First-principles data

The (11-20) surface of Co3Ge2 (P-6m2) (3.9 Å film) was studied in GGA-PBEsol, where its surface energy equals 1.6 J/m2. the N<sub>2</sub>NbV(11-20) surface (#156) (d<sub>slab</sub> = 9.3 Å) was studied in PET-OMat-S (machine-learned potential), where its surface energy equals 1.2 J/m2.